PBEsol on r2SCAN geometries run on Mo1 Si2 (I4/mmm, #139), Cr dissolved, chemical potentials bounded by the elemental phases or spontaneous vacancy formation, competing compounds not considered (remark: the same calculation in r2SCAN missed its lab check; may not be converged with the cell's size; this route is in doubt) finished: equilibrium activation energy for diffusion by the Mo vacancy mechanism, relative to its most stable site (Mo-rich limit) = 10.04 eV, equilibrium activation energy for diffusion by the Mo vacancy mechanism, relative to its most stable site (Si-rich limit) = 8.24 eV
PBEsol on r2SCAN geometries run on Mo3Al (Pm-3n), dissolved Y, rich limits set by the pure elements or spontaneous vacancies, ignoring other compounds (remark: the same calculation in r2SCAN missed its lab check) finished: equilibrium activation energy for diffusion by the Mo vacancy mechanism, relative to its most stable site (Mo-rich limit) = 6.29 eV, equilibrium activation energy for diffusion by the Mo vacancy mechanism, relative to its most stable site (Al-rich limit) = 5.98 eV
PBEsol on r2SCAN geometries run on MoN (Pnma), dissolved Zn, rich limits set by the pure elements or spontaneous vacancies, ignoring other compounds (remark: the same calculation in r2SCAN missed its lab check; the perfect host can distort, which makes this less sure; this route is in doubt) finished: equilibrium activation energy for diffusion by the Mo vacancy mechanism, relative to its most stable site (Mo-rich limit) = 4.16 eV, equilibrium activation energy for diffusion by the Mo vacancy mechanism, relative to its most stable site (N-rich limit) = 3.09 eV
optB86b-vdW on r2SCAN geometries run on Mo3 Si1 (Pm-3n, #223), Be dissolved, chemical potentials bounded by the elemental phases or spontaneous vacancy formation, competing compounds not considered (remark: the same calculation in r2SCAN missed its lab check; this route is in doubt) finished: equilibrium activation energy for diffusion by the Mo vacancy mechanism, relative to its most stable site (Mo-rich limit) = 5.24 eV, equilibrium activation energy for diffusion by the Mo vacancy mechanism, relative to its most stable site (Si-rich limit) = 3.20 eV